DFT results

NbVO5 (Pmn21), (100) surface, 3.7 Å film; DFT (r2SCAN) (remark: doubtful: it includes the strain energy of another functional's geometry); specific surface energy 0.56 J/m^2
ordered In0.8Ga0.2As (No. 44); PET-OMat-S (machine-learned potential); polycrystalline shear wave velocity 2.258 km s⁻¹; ΘD (elastic) 245.2 K
Zr, slab cut parallel to the (0001) plane, ~8 Å thick, outermost Zr replaced by Ta; revPBE; DOS near EF (about ±0.2 eV) 1.632 states/eV per atom
AlN6Sc4Y (No. 5); DFT (LDA); calculated ε(lowest unoccupied) − ε(highest occupied) 0.196 eV
LiS4Ta2 (No. 164), freestanding sheet, 2-layer; DFT (r2SCAN); DOS near EF (about ±0.2 eV) 0.351 states/eV per atom
beta-GaS (No. 194); r²SCAN+D3(BJ)-ATM; CBM effective mass 0.56 m_0
C4Ge2Si5Sn (No. 156), point defect As(C) (site 4 of 4), 1 of 12 replaced; TPSS; DOS near EF (about ±0.4 eV) 0.169 states/eV per atom
AlGa3In2Sb6 (No. 25); DFT (PBE); calculated ε(lowest unoccupied) − ε(highest occupied) 0.000 eV
Mo2Nb (No. 69); WC; DOS near EF (about ±0.2 eV) 0.536 states/eV per atom; mean magnitude of the group velocity on the Fermi surface 7.838 10⁵ m/s
AlInNSb (No. 160); PET-MAD-S 1.6 (machine-learned potential); cell volume per atom 21.6 Å3/atom
Co3GdNi2 (No. 65); DFT (PBEsol) (remark: not the ground state); cell volume per atom 13.2 Å3/atom
CuSSeZn (No. 156), (11-20) slab, slab thickness = 7.6 Å; DFT (PBE); calculated Eg 0.00 eV